{"formula": "SnHf2MoS8", "sg": "P3m1", "xc": "LDA", "remark": "doubtful: it includes the strain energy of another functional's geometry", "energy of formation [eV/atom]": -1.12}
{"formula": "Hf4Zr2NbN7", "sg": "C2/m", "case": "uniaxially strained by +1.5% along [001]", "xc": "MACE-MPA-0 (machine-learned potential)", "volume [Å³/atom]": 11.8}
{"formula": "C7Si5", "sg": "Cm", "xc": "r2SCAN", "energy of formation [eV/atom]": 0.39}
{"formula": "cadmium telluride", "case": "+1% strain along [111], no Poisson relaxation", "xc": "r²SCAN+SOC", "energy relative to the unstrained cell [meV/atom]": 0.740, "uniaxial stress, positive in tension [GPa]": 0.661}